Simulation summary

formula; case; functional; remark; E_seg relative to a substitutional site in bulk Mo (negative if bound) [eV]
Mo (bcc) sigma-5 (210)[001] symmetric tilt boundary containing Y; substituting for Mo 2.3 Å from the boundary plane, one solute atom per 0.89 nm²; r2SCAN meta-GGA; this method missed its lab check; -0.60